Computed values

In-Ga-O in the amorphous phase (In:Ga at. ratio 3:1), In atom (neighbours O at 2.07, 2.11, 2.14 and 2.34 Å; H at 1.73 Å; nearest metal In at 3.45 Å; 1.73 Å from the defect) at interstitial H (charge -1; as H on metal; nearest metals In at 1.7 Å, In at 2.0 Å, In at 3.0 Å, In at 3.3 Å and In at 3.4 Å) by r²SCAN (remark: not checked against measurements; a learned potential made the glass; usually not the lowest form at this charge; without the cell's charged background, about 0.2 eV higher per unit of positive charge; with the core hole its sign may differ) -> initial-state ΔBE(In 1s) vs. the In mean in the defect-free film -0.01 eV, In 1s binding energy shift in the initial-state approximation, relative to the same atom without the defect -0.53 eV
interstitial H in amorphous Sn-Zn oxide (Sn:Zn = 1:2), 154-atom sample no. 5 by r²SCAN (remark: a learned potential made the glass; the activation energy is too high, to judge by measurements on In-Ga-Zn oxides) -> long-range diffusion barrier relative to the most stable site, q = +1 1.14 eV
initially clean rutile SnO₂(110) with 0.8 adsorbed HBr molecules per nm², 1.29 nm² supercell by r2SCAN+rVV10 (remark: from a provisional projection; sensitive to the slab's thickness) -> bond-averaged H-O ICOHP for added H atoms with O coordination number 1 -9.00 eV, mean ICOBI per H–O bond, added H with 1 O neighbours 0.75
TiSi in Pnma, P migration by the interstitial mechanism, in the fastest direction, along [010] by r2SCAN+rVV10 + harmonic transition-state theory on rescaled r2SCAN geometries and vibrations (remark: not checked against measurements; most of the impurity would be trapped at vacancies, so a measured diffusivity would be lower) -> common logarithm of the diffusion constant in m² s⁻¹ at 100 °C -26.6, common logarithm of the diffusion constant in m² s⁻¹ at 400 °C -17.7, common logarithm of the diffusion constant in m² s⁻¹ at 800 °C -13.6, diffusion Ea (local Arrhenius slope, 400 °C) 1.47 eV, common logarithm of the diffusion frequency factor D₀ in m²/s at 400 °C -6.7
interstitial oxygen in amorphous indium gallium zinc oxide (In:Ga:Zn = 3:1:2), averaged over sites by HISS + transition-state theory with r2SCAN prefactors (remark: a learned potential made the glass; not checked against measurements; it may sooner change its charge at most sites; a lower hop is often missed) -> log₁₀(k/s⁻¹) for lowest-barrier transfer of the O–O bond to a new O pair, q = 0, 100 °C -9.8, log₁₀(k/s⁻¹) for lowest-barrier transfer of the O–O bond to a new O pair, q = 0, 250 °C -3.2, log₁₀(k/s⁻¹) for lowest-barrier transfer of the O–O bond to a new O pair, q = 0, 400 °C 0.4
GaN (gallium(III) nitride), substitutional manganese impurity at the gallium site (MnGa), +1 charge state, S = 3/2, symmetry close to Cs by PBEsol on HSE06 geometries -> total spin population on the Ga atoms 0.14 electrons, total spin population on the Mn atoms 2.70 electrons, total spin population on the N atoms 0.16 electrons
ZrN in Fm-3m, under a constant hydrostatic pressure of 4 GPa, in tension along [100], other stresses relaxed, stress and strain counted from the hydrostatic state by r²SCAN (remark: past the first instability in r2SCAN) -> minimum Zr–N distance at maximum stress among atoms that are neighbors in the unstrained crystal 2.24 angstrom, max. Zr-N interatomic distance at max. stress (zero-strain neighbor list) 2.57 angstrom
zinc-blende GaAs in F-43m, Si on As's site next to a vacancy of Ga, net spin 1 μB at charge -1 and 0 μB at charge -2 by HSE06 + one-dimensional multiphonon theory (remark: one charge is never the lowest (negative U); from an extrapolated curve; other routes probably dominate; such values missed their lab check badly, and real capture can be far faster) -> direct multiphonon hole capture cross-section at 300 K, charge state -2 3.5e-17 cm², direct multiphonon hole capture cross-section at 150 K, charge state -2 1.2e-18 cm², direct multiphonon hole capture cross-section at 450 K, charge state -2 3.4e-16 cm², hole capture coefficient Cp at 300 K by direct multiphonon capture, initial charge state -2 5.4e-10 cm³/s, Ea of the hole-capture cross-section σp(T) around 300 K (initial charge state q = -2) 0.15 eV